[DFT (r2SCAN)] Ca3Hf3Cd2C2 (P-4m2), +3% biaxial strain in the (001) plane, other dimensions held (remark: doubtful): strain energy per atom = 21.78 meV atom⁻¹
[PET-OMat-S (machine-learned potential)] tetragonal PbTiO3 (P4mm), +2% biaxial strain in the (001) plane, other dimensions held: strain energy per atom = 8.517 meV atom⁻¹, mean in-plane normal stress in the tension-positive convention = 4.572 GPa
[CHGNet 0.3.0 (machine-learned potential)] tungsten trioxide (Pm-3m), +1% biaxial strain in the (110) plane: strain energy per atom = 3.143 meV atom⁻¹, mean in-plane normal stress in the tension-positive convention = 3.543 GPa
[DFT (r2SCAN)] SnOS (P213), +3% uniaxial strain along [110], other dimensions held (remark: doubtful: it includes the strain energy of another functional's geometry): strain energy per atom = 16.68 meV atom⁻¹
[PET-OMAD-S+D3(BJ) (machine-learned potential)] wurtzite gallium antimonide, -1% biaxial strain in the (0001) plane: strain energy per atom = 1.988 meV atom⁻¹, mean in-plane normal stress in the tension-positive convention = -1.188 GPa
[DFT (PBEsol)] EuGe2-type calcium disilicide (P-3m1), -2.25% biaxial strain in the (11-20) plane (remark: doubtful): strain energy per atom = 8.228 meV atom⁻¹
[SevenNet-0 (machine-learned potential)] Sn3Ge4C (P3m1), -2.25% biaxial strain in the (10-10) plane: strain energy per atom = 4.598 meV atom⁻¹, mean in-plane normal stress in the tension-positive convention = -1.491 GPa
[PBE+D3(BJ)] Janus SnSSe, -0.5% biaxial strain in the (0001) plane: strain energy per atom = 0.518 meV atom⁻¹, mean in-plane normal stress in the tension-positive convention = -0.664 GPa
[DFT (PBE)] Na6SbBi (P-6m2), +0.5% uniaxial strain along [1-100]: strain energy per atom = 0.070 meV atom⁻¹, stress along the uniaxial loading direction (positive for tension) = 0.146 GPa
[WC] B20 cobalt monosilicide (P213), -4.5% biaxial strain in the (001) plane, other dimensions held: strain energy per atom = 86.26 meV atom⁻¹
[SevenNet-l3i5 (machine-learned potential)] Ru2SrBaO6 (Amm2), -0.5% biaxial strain in the (010) plane: strain energy per atom = 0.582 meV atom⁻¹, mean in-plane normal stress in the tension-positive convention = -1.437 GPa
[DFT (r2SCAN)] Li4BaMgSi2 (Pmm2), -3.6% biaxial strain in the (100) plane, other dimensions held: strain energy per atom = 15.90 meV atom⁻¹, mean in-plane normal stress in the tension-positive convention = -3.313 GPa
[PET-OMat-S (machine-learned potential)] B1 zinc oxide, -0.8% biaxial strain in the (001) plane: strain energy per atom = 0.716 meV atom⁻¹, mean in-plane normal stress in the tension-positive convention = -1.411 GPa
[DFT-LDA] α-magnesium antimonide, -1.6% uniaxial strain along [0001]: strain energy per atom = 1.585 meV atom⁻¹, stress along the uniaxial loading direction (positive for tension) = -1.249 GPa
[GFN1-xTB (tight binding)] Al3PAs2 (Imm2), -1.5% uniaxial strain along [010], other dimensions held: strain energy per atom = 1.832 meV atom⁻¹, stress along the uniaxial loading direction (positive for tension) = -1.848 GPa
[PW91] In4P2AsSb (P-4m2), +1.5% biaxial strain in the (001) plane, other dimensions held: strain energy per atom = 3.593 meV atom⁻¹, mean in-plane normal stress in the tension-positive convention = 1.591 GPa
[WC] AlTaO4 (Cmmm), +1.8% shear strain between [100] and [001]: strain energy per atom = 1.205 meV atom⁻¹, τ_shear = 2.073 GPa
[DFT (PBE)] ScZn2CuSe4 (I-42m), -3% biaxial strain in the (001) plane, other dimensions held: strain energy per atom = 19.42 meV atom⁻¹
[SevenNet-l3i5 (machine-learned potential)] InGaAl2O6 (R3), -2.4% uniaxial strain along [0001]: strain energy per atom = 4.888 meV atom⁻¹, stress along the uniaxial loading direction (positive for tension) = -6.458 GPa
[GFN1-xTB (tight binding)] SiGe7 (Amm2), +1.2% shear strain between [100] and [010]: strain energy per atom = 0.299 meV atom⁻¹, τ_shear = 0.333 GPa
[rigid-ion Morse (force field)] Zn2Mg3O5 (R-3m), -3% uniaxial strain along [0001]: strain energy per atom = 7.321 meV atom⁻¹, stress along the uniaxial loading direction (positive for tension) = -8.161 GPa
[DFT (r2SCAN)] Mg2TiSiO6 (R3), -0.8% biaxial strain in the (10-10) plane: strain energy per atom = 1.589 meV atom⁻¹, mean in-plane normal stress in the tension-positive convention = -2.988 GPa
[PBE+D3(BJ)] MgZnO2 (Pmma), -1% biaxial strain in the (100) plane: strain energy per atom = 1.891 meV atom⁻¹, mean in-plane normal stress in the tension-positive convention = -2.600 GPa
[DFT (r2SCAN)] SnSr2S4 (Ama2), -2% uniaxial strain along [100]: strain energy per atom = 1.367 meV atom⁻¹, stress along the uniaxial loading direction (positive for tension) = -0.770 GPa
[PET-MAD-S 1.6 (machine-learned potential)] Zr3LaSi4 (Pm), -2.25% biaxial strain in the (001) plane, other dimensions held: strain energy per atom = 16.16 meV atom⁻¹, mean in-plane normal stress in the tension-positive convention = -6.207 GPa
[DFT (PBE)] Sn2NBr, sheet, +0.8% uniaxial strain in its plane, at right angles to a shortest lattice vector: strain energy per atom = 0.084 meV atom⁻¹, σ2D (uniaxial, tensile positive) = 0.272 N/m
[SCAN] cadmium selenide (Fm-3m), +3.6% uniaxial strain along [111], other dimensions held: strain energy per atom = 9.568 meV atom⁻¹, stress along the uniaxial loading direction (positive for tension) = 3.963 GPa
[Tersoff (force field)] 4H-germanium, +2.25% biaxial strain in the (10-10) plane, other dimensions held: strain energy per atom = 12.95 meV atom⁻¹, mean in-plane normal stress in the tension-positive convention = 3.880 GPa
[Tersoff (force field)] Ge5Si11 (Pm), -0.5% biaxial strain in the (001) plane: strain energy per atom = 0.680 meV atom⁻¹, mean in-plane normal stress in the tension-positive convention = -1.048 GPa
[PET-OMAD-S (machine-learned potential)] pyrochlore Nb2Pb2O7, -1.6% biaxial strain in the (001) plane: strain energy per atom = 5.224 meV atom⁻¹, mean in-plane normal stress in the tension-positive convention = -3.860 GPa
[GFN1-xTB (tight binding)] Ge9Si5 (R3m), -1.6% biaxial strain in the (0001) plane: strain energy per atom = 5.915 meV atom⁻¹, mean in-plane normal stress in the tension-positive convention = -2.558 GPa
[DFT-LDA] Zn3InAlO6 (R3m), -2% biaxial strain in the (0001) plane: strain energy per atom = 8.207 meV atom⁻¹, mean in-plane normal stress in the tension-positive convention = -6.013 GPa